Simulation summary

zinc-blende BeSe (F-43m) was studied in r2SCAN+rVV10, where its theoretical density equals 4.28 g/cm³, its decomposition energy (negative if stable) equals -943 meV/atom and its cohesion energy equals 4.24 eV/atom. As measured, it has a density of 4.315 g/cm³ (sphalerite) and a cohesive energy of 725 kJ/mol, or 3.76 eV per atom (heats of formation).
Within rev-vdW-DF2, rhombohedral BS is found to have a formation enthalpy of -0.46 eV/atom.
SbAsTe3 (Pnma) was studied in r2SCAN+rVV10, where its mean free path above which phonons carry half of the heat at room temperature (Boltzmann transport, r²SCAN) equals 16.1 nm, its isotope-pure κ_ph at room temperature, averaged over directions (BTE, r2SCAN) equals 0.82 W/m-K, its τ_4ph⁻¹/τ_tot⁻¹ for heat-carrying modes (r2SCAN-BTE, T = 300 K) equals 10.6 % and its κ_L along the highest-κ direction at room temperature (r2SCAN, BTE) equals 1.43 W/m-K.
MgZr2N3 (P-3m1) was studied in r2SCAN+rVV10, where its atomic volume equals 11.6 Å3/atom.
Within r2SCAN+rVV10, YGaSe3 (R3m) is found to have a theoretical E_gap of 0.62 eV.
WTc3 (P42/mmc) was studied in r2SCAN, where its formation enthalpy equals 0.10 eV/atom.
Within HSE06, RuIr2ZnGa2Ge2 (Pnna) is found to have a thermal-conductivity-weighted median phonon mean free path at room temperature from HSE06 BTE calculations of 34.0 nm and a four-phonon scattering fraction for heat-carrying phonons at room temperature (BTE, HSE06) of 8.9 %.
Ti8N7 (P4332) was studied in r2SCAN, where its total magnetic moment per atom equals 0.00 μ_B/atom.
Within r2SCAN, the (103) surface of HfTaP2 (Imm2) is found to have a surface formation energy of 1.94 J/m2.
Within r2SCAN, DyBO3 (R-3c) is found to have an atomic volume of 11.9 Å3/atom.
Ag2CuO4 (P21/c) was studied in HSE06, on the structure from r2SCAN+U, of the electrons alone, at long wavelengths, where its refractive index (RI) equals 2.906 and its double refraction equals 0.799.
RbLaIn4I8 (P1) was studied in r2SCAN+rVV10, where its shear modulus G equals 4 GPa and its elastic modulus (E) equals 12 GPa.